Calculated properties

HfZr₅N₈ (R3̄m, no. 166) by DFT (PBEsol) → hole effective mass (harmonic mean over directions) 0.619 m_0, E_mix (ref. Hf₃N₄ and Zr₃N₄, both Fd3̄m) -2.951 meV atom⁻¹